Simulation summary

Calculations on a neutral silicon vacancy (next to 3 Hf, 5 Si and 2 Ti) in Ti2Hf2GeSi7 [C2, No. 5] (24-atom simulation cell) with vdW-DF3-opt1 yield a density of states within about 0.4 eV of the Fermi level of 0.480 states/eV per atom.
With DFT-PBEsol, we obtain for La3In2Ga2 [C2/m] a volume of 27.6 Å³ per atom.
Calculations on SrLaAgSe3 [C2/m] with SG4 yield a calculated widest gap near the Fermi level of 0.875 eV and a calculated gap between filled and empty levels of 0.875 eV.
Calculations on a thin (11-20)-oriented layer of AuPt2Fe (roughly 8 angstroms thick) with DFT-HSE06 yield a net moment of 1.03 μB per atom.
With DFT-r2SCAN, we obtain for Nb2HfSi2 (100) [P4/mbm, No. 127] (10.2 Å thick film) a mean distance to the nearest neighbour of 2.558 Å, a distance between the film's outermost nuclei of 8.770 Å and a shortest distance between two atoms of 2.424 Å.
With rSCAN, we obtain for the (110) surface of Al2GeS [I-42d] (9.9 Å film) (remark: doubtful: it includes the strain energy of another functional's geometry) a surface energy of 0.76 J/m².
Calculations on neutral lithium in an interstitial position in Si5C3 [P3m1, No. 156] (in the silicon-rich limit, using a cell of 32 atoms) with PET-MAD-S 1.6 (machine-learned potential) yield a defect formation energy of 1.16 eV.
Calculations on silicon substituting for iron in isoferroplatinum (Pt3Fe) (1 in every 8 substituted) with DFT (LDA) (remark: not the ground state) yield a substitution energy of -0.78 eV.